Simulation summary

Formula; Case; Theory; Remark; Effect of solute on work of separation, per solute atom, Rice-Wang (positive = cohesion-enhancing, negative = embrittling), TiN-side fracture surface carrying the solute [eV]
Cl occupying Mo sites at the coincidence-lattice interface of tetragonal MoSi2(110) against Ti-terminated TiN(111); one solute atom per 0.71 nm², matched at 4:9 surface cells, rotated by 0.1°, TiN strained by 0.9% and 0.6%; RPBE; "the same calculation in r2SCAN missed its lab check; an idealized interface, with no sites tried inside the TiN; the conductor would break within itself first"; -5.08